r²SCAN run on orthorhombic GaIrNb14 in Cmmm finished: optical absorption per unit volume of a small spherical particle in water between 400 and 700 nm = 12 μm²/μm³, optical absorption per unit volume of a small spherical particle in water between 700 and 1350 nm = 3.3 μm²/μm³